DFT results

r2SCAN+rVV10 gives TeO (P212121) a calculated density of 6.53 g/cc, an E_compound − E_competing phases of 227 meV/atom and an atomization energy per atom of 3.29 eV/atom. Experiment gives TeO (amorphous) a density of 5.68 g/cm³. r2SCAN meta-GGA gives Mn3GaH (P4mm, #99) a calculated density of 6.97 g/cc, an E_compound − E_competing phases of -27 meV/atom, an atomization energy per atom of 3.14 eV/atom and a D(EF) of 0.46 per eV per atom.